We ran r2SCAN+rVV10 on the 119Sn Mössbauer spectrum of RbGaSnTe3 (Cmcm) and found that its Sn isomer shift δ (vs. CaSnO$_{3}$ or SnO$_{2}$) is 3.55 mm/s, its quadrupole splitting (QS) at the Sn site is -0.09 mm/s, its principal EFG component V$_{zz}$ at the Sn site is 0.95 ×10²¹ V/m² and its quadrupole asymmetry parameter for tin is 0.81.

We ran r2SCAN+rVV10 on the 119Sn Mössbauer spectrum of C13H18N2O3Sn (P-1) and found that its Sn isomer shift δ (vs. CaSnO$_{3}$ or SnO$_{2}$) is 1.54 mm/s, its quadrupole splitting (QS) at the Sn site is 4.24 mm/s, its principal EFG component V$_{zz}$ at the Sn site is -51.0 ×10²¹ V/m² and its quadrupole asymmetry parameter for tin is 0.14.

When the 119Sn Mössbauer spectrum of NbV2Sn (P4/mmm) is calculated with r²SCAN, the Sn isomer shift δ (vs. CaSnO$_{3}$ or SnO$_{2}$) is 1.63 mm/s, the quadrupole splitting (QS) at the Sn site is 1.01 mm/s, the principal EFG component V$_{zz}$ at the Sn site is -12.2 ×10²¹ V/m² and the quadrupole asymmetry parameter for tin is 0.00.

We ran r²SCAN on the 119Sn Mössbauer resonance in Au$_{6}$Al$_{2}$Sn (#12) and found that its Sn isomer shift δ (vs. CaSnO$_{3}$ or SnO$_{2}$) is 2.14 mm/s, its quadrupole splitting (QS) at the Sn site is -1.39 mm/s, its principal EFG component V$_{zz}$ at the Sn site is 16.7 ×10²¹ V/m² and its quadrupole asymmetry parameter for tin is 0.00.

When the 119Sn Mössbauer resonance in ErPtSn (#189) is calculated with r²SCAN, the Sn isomer shift δ (vs. CaSnO$_{3}$ or SnO$_{2}$) is 1.60 mm/s, the quadrupole splitting (QS) at the Sn site is -0.65 mm/s, the principal EFG component V$_{zz}$ at the Sn site is 7.32 ×10²¹ V/m² and the quadrupole asymmetry parameter for tin is 0.63.

When the 119Sn Mössbauer resonance in Cu$_{2}$PdSnS$_{4}$ (#121) is calculated with r²SCAN, the Sn isomer shift δ (vs. CaSnO$_{3}$ or SnO$_{2}$) is 1.80 mm/s, the quadrupole splitting (QS) at the Sn site is 0.31 mm/s, the principal EFG component V$_{zz}$ at the Sn site is -3.79 ×10²¹ V/m² and the quadrupole asymmetry parameter for tin is 0.00.

We ran r²SCAN on the 119Sn Mössbauer spectrum of LaCuAgSn2 (I-4m2) and found that its Sn isomer shift δ (vs. CaSnO$_{3}$ or SnO$_{2}$) is 1.77 mm/s, its quadrupole splitting (QS) at the Sn site is -0.82 mm/s, its principal EFG component V$_{zz}$ at the Sn site is 9.86 ×10²¹ V/m² and its quadrupole asymmetry parameter for tin is 0.00.

When the 119Sn Mössbauer resonance in Sr$_{2}$HfSnO$_{6}$ (#14) is calculated with r²SCAN, the Sn isomer shift δ (vs. CaSnO$_{3}$ or SnO$_{2}$) is 0.03 mm/s, the quadrupole splitting (QS) at the Sn site is -0.06 mm/s, the principal EFG component V$_{zz}$ at the Sn site is 0.73 ×10²¹ V/m² and the quadrupole asymmetry parameter for tin is 0.37.

When the 119Sn Mössbauer resonance in NaSn$_{2}$VBr$_{8}$ (#10) is calculated with r2SCAN+rVV10, the Sn isomer shift δ (vs. CaSnO$_{3}$ or SnO$_{2}$) is 4.05 mm/s, the quadrupole splitting (QS) at the Sn site is 0.33 mm/s, the principal EFG component V$_{zz}$ at the Sn site is -3.91 ×10²¹ V/m² and the quadrupole asymmetry parameter for tin is 0.27.

We ran r²SCAN on the 119Sn Mössbauer resonance in Co$_{4}$Ga$_{3}$Sn (#166) and found that its Sn isomer shift δ (vs. CaSnO$_{3}$ or SnO$_{2}$) is 1.22 mm/s, its quadrupole splitting (QS) at the Sn site is -0.09 mm/s, its principal EFG component V$_{zz}$ at the Sn site is 1.07 ×10²¹ V/m² and its quadrupole asymmetry parameter for tin is 0.00.

We ran r²SCAN on the 119Sn Mössbauer spectrum of Hf5Ru6Sn (Immm) and found that its Sn isomer shift δ (vs. CaSnO$_{3}$ or SnO$_{2}$) is 1.24 mm/s, its quadrupole splitting (QS) at the Sn site is -0.17 mm/s, its principal EFG component V$_{zz}$ at the Sn site is 1.96 ×10²¹ V/m² and its quadrupole asymmetry parameter for tin is 0.62.

We ran r²SCAN on the 119Sn Mössbauer resonance in Sc$_{2}$TiSnC (#123) and found that its Sn isomer shift δ (vs. CaSnO$_{3}$ or SnO$_{2}$) is 1.62 mm/s, its quadrupole splitting (QS) at the Sn site is 0.34 mm/s, its principal EFG component V$_{zz}$ at the Sn site is -4.16 ×10²¹ V/m² and its quadrupole asymmetry parameter for tin is 0.00.